First-principles data

Formula; Symmetry; Case; Theory; Remark; Result
Rh; Fm-3m; randomly placed P atoms on Rh sites, 5.8 per 100 lattice sites; r2SCAN on PBEsol geometries; -; "approx. Rh share of PDOS(EF) 100 %; approx. P share of PDOS(EF) 0.0 %"
entrance-channel complex of the gas-phase NH₃ + c-(OSiH₂OSiH₂) → NH₂SiH₂OSiH₂OH reaction; -; "singlet; second reactant: a molecular model of a siloxane ring of two Si; surface modeled: silica"; PBE0-D3(BJ)//ωB97X-D3(BJ); not checked against measurements; relative enthalpy ΔH at 298 K (isolated reactants taken as zero) -44.3 kJ mol⁻¹